Calculated properties

Crystal, Space group, Case, Method, Result
Li2Al2SeTe3, "C2, no. 5", -, AM05, computed band gap 2.39 eV
Ca2RhZn3, -, "(10-10) slab, ≈9-Å-thick layer with the outermost Ca substituted by Sr, indices in the ordered crystal's lattice basis", optB88-vdW, electronic density of states near the Fermi level (within about 0.2 eV) 0.567 states/eV per atom